Calculated properties

Task: estimate the r²SCAN result for Pt5Ge [C2/m].
Answer: electronic DOS in a window of about ±0.4 eV centered on the Fermi energy 0.746 states/eV per atom

Q: What does r2SCAN+SOC give for the (010) surface of RuBiAs [P21/c] (12.9 Å film)?
A: The electronic DOS in a window of about ±0.2 eV centered on the Fermi energy is 0.483 states/eV per atom.

Q: What does PET-OMat-S (machine-learned potential) give for the Pt-Ag compound PtAg8 [I4/mmm, tetragonal]?
A: The V/N is 17.5 Å^3/atom.

Task: estimate the r²SCAN result for Sr2Cu2BiSb (strontium copper bismuth antimonide) [C2/m, monoclinic].
Answer: modulus of rigidity (Hill average) 34.62 GPa, Hill Young's modulus EH 84.35 GPa, excess enthalpy over a mechanical mixture of P63/mmc SrCuBi and P63/mmc SrCuSb 0.947 meV/atom, polycrystalline Poisson's ratio ν (Hill average) 0.218, polycrystalline P-wave velocity 3.839 km s⁻¹ and polycrystalline transverse sound velocity 2.304 km s⁻¹